Calculated properties

r2SCAN gives the (20-21) surface of hexagonal LaPt3Al2 intermetallic (space group P6/mmm) a work function of 3.8 eV. r2SCAN gives the (10-11) surface of hcp Os a work function of 5.3 eV. When Os (P63/mmc) is measured, the work function is 5.93 eV (thermionic). r2SCAN gives the (107) surface of Zr2Nb2Rh (space group I4/mmm) a work function of 4.1 eV. r2SCAN gives the (111) surface of orthorhombic Fe5Pt3 intermetallic (space group Cmmm) a work function of 4.5 eV. r2SCAN predicts that the (010) surface of orthorhombic Mg8Sn intermetallic (space group Cmcm) has a work function of 3.6 eV. r2SCAN predicts that the (114) surface of orthorhombic neodymium copper germanide (Nd3Cu4Ge4) (space group Immm) has a work function of 3.8 eV. r2SCAN predicts that the (100) surface of BaPd3Bi2 (space group C2/m) has a work function of 3.9 eV. r2SCAN predicts that the (01-12) surface of Ba3Ru2IrO9 (space group R-3m) has a work function of 3.5 eV.